TiGeSi2C2Sn2 [P3m1] / SevenNet-l3i5 (machine-learned potential) (remark: doubtful: the cell and its end members may not have kept one structure) / excess enthalpy over a mechanical mixture of P3m1 GeSiCSn and P3m1 TiSiCSn 7.961 meV atom⁻¹